First-principles data

[r²SCAN] MgZn2O3 [P-3m1], (11-20) surface, 6.0 Å film: E_vac − E_CBM = 3.95 eV
[HSE06] Sc₃Si₅ [No. 157], neutral Si interstitial, simulation box of 24 atoms (remark: doubtful: the average over energy may be far from the value at the Fermi level itself, and can even change the other way): density of states N(E) averaged over approximately EF ± 0.4 eV = 0.338 states/eV per atom
[r2SCAN+D3(BJ)] 2H-TaS2 [P63/mmc], sheet, 1 layer: cleaving energy = 0.43 J/m²
[r²SCAN] Au5Ag2 [C2/c], (001) surface, 14.9 Å film: density of states N(E) averaged over approximately EF ± 0.2 eV = 0.249 states/eV per atom
[vdW-DF-C09] WCr4 [I4/m], (110) surface, 13.7 Å film (remark: doubtful: it includes the strain energy of another functional's geometry): surface energy γ = 4.10 J/m²
[PBEsol] Sc5Al3 [I4/mmm]: stiffness matrix element C33 = 90.58 GPa, stiffness matrix element C44 = 66.01 GPa, Poisson's ratio (Hill) = 0.259, longitudinal sound speed in the polycrystalline material = 6.355 km s⁻¹, transverse wave speed cT in a polycrystalline solid = 3.625 km s⁻¹, Debye temperature ΘD from the average sound velocity = 441.9 K
[r2SCAN+SOC] Li₂HgHF₆ [No. 12], neutral Li vacancy defect, relative to the pure elements, supercell of 30 atoms (remark: doubtful: it includes the strain energy of another functional's geometry): formation energy E_f = 6.38 eV
[rVV10] Pt₂Se₃Te, neutral Pt vacancy defect (next to 4 Se and 2 Te) in a sheet, simulation box of 24 atoms: theoretical electronic gap between occupied and empty levels = 0.000 eV